Computed values

Formula, Symmetry, System, Functional, Result
cubic BaO3Zr, -, +4.5% biaxial strain in the (001) plane, MACE-MPA-0 (machine-learned potential), total energy per atom referenced to zero strain 53.63 meV atom⁻¹; direction-averaged in-plane stress σ_ip (positive for tension) 11.30 GPa
Ge2CO6, C2, +3% shear strain between [010] and [100], PET-MAD-S 1.6 (machine-learned potential), total energy per atom referenced to zero strain 1.179 meV atom⁻¹; shear stress 1.071 GPa
Sc2GaAlO6, P-6m2, +1.5% biaxial strain in the (10-10) plane, MACE-MPA-0 (machine-learned potential), total energy per atom referenced to zero strain 4.153 meV atom⁻¹; direction-averaged in-plane stress σ_ip (positive for tension) 3.996 GPa
ordered InGa0.5Al0.5O3, R3, +1.5% shear strain between [11-20] and [1-100], SevenNet-0 (machine-learned potential), total energy per atom referenced to zero strain 0.599 meV atom⁻¹; shear stress 1.140 GPa
GeO7SiY2, Pm, -1% biaxial strain in the (001) plane, PBE, total energy per atom referenced to zero strain 1.775 meV atom⁻¹; direction-averaged in-plane stress σ_ip (positive for tension) -2.014 GPa
ordered In0.875Ga0.125Te0.125Se0.875, P3m1, +3% shear strain between [11-20] and [1-100], PET-MAD-S 1.6+D3(BJ) (machine-learned potential), total energy per atom referenced to zero strain 1.973 meV atom⁻¹; shear stress 0.705 GPa
ordered In0.5Ga0.5P0.5As0.5, Pmm2, -0.5% biaxial strain in the (100) plane, PBE, total energy per atom referenced to zero strain 0.521 meV atom⁻¹; direction-averaged in-plane stress σ_ip (positive for tension) -0.656 GPa
Al6CoPt3, P3m1, +0.8% biaxial strain in the (0001) plane, SevenNet-0 (machine-learned potential), total energy per atom referenced to zero strain 1.207 meV atom⁻¹; direction-averaged in-plane stress σ_ip (positive for tension) 1.540 GPa